DFT results

HSE gives Ag4PdSr in F-43m, #216 a lowest optical phonon at the zone centre (negative if imaginary) of 28.15 cm⁻¹.
PET-OMat-S (machine-learned potential) gives Ga2PSb in I-42d a highest zone-centre vibration of the computed cell of 335.1 cm⁻¹.
PET-OMat-S (machine-learned potential) predicts that Ga5InSb6 in P3m1, #156 (-1% biaxial strain in the (10-10) plane) has an energy relative to the unstrained cell of 1.685 meV/atom and a mean in-plane stress, positive in tension of -0.881 GPa.
PET-OMAD-S (machine-learned potential) gives Ag3NbTa in Cmcm, #63 a shear modulus (Hill average) of 31.49 GPa, a Young's modulus (Hill average) of 88.12 GPa, a Poisson's ratio (Hill average) of 0.399, a longitudinal speed of sound in a polycrystal of 3.991 km/s, a transverse speed of sound in a polycrystal of 1.633 km/s and an elastic Debye temperature of 214.9 K.
PBE0 gives Mg2CdZnTe4 in P-4m2 (at 3 GPa) a calculated band gap of 3.3 eV.
GGA-PBEsol predicts that rocksalt ZnO in Fm-3m, #225 (+1.5% biaxial strain in the (110) plane) has an energy relative to the unstrained cell of 3.242 meV/atom and a mean in-plane stress, positive in tension of 4.370 GPa.
SevenNet-l3i5 (machine-learned potential) predicts that Ag2InSn in Amm2 (remark: without LO-TO splitting) has a highest zone-center phonon of 126 cm⁻¹.
PET-OMat-S (machine-learned potential) gives Ge3C in R3m, #160 (-1.5% uniaxial strain along [11-20]) an energy relative to the unstrained cell of 1.287 meV/atom and a uniaxial stress, positive in tension of -1.542 GPa.